Computed values

| crystal | system | theory | remark | E − E_Pca2_1 [meV per formula unit] |
|---|---|---|---|---|
| (Ba, Nb) co-doped monoclinic ZrO2 (P21/c) with 3.12% Ba and 6.25% Nb on the cation sites | zero external stress, random alloy modelled by one Zr29Nb2BaO64 SQS | DFT (LDA) | not checked against measurements | -32.0 |